First-principles data

Mn at the Σ7 (321)[-111] symmetric tilt grain boundary in bcc Mo, solute concentration at the boundary of 1 atom/0.93 nm² / RPBE (remark: the same calculation in r2SCAN missed its lab check) / segregation energy from a substitutional site in bulk Mo (negative if bound) (most stable site): -0.63 eV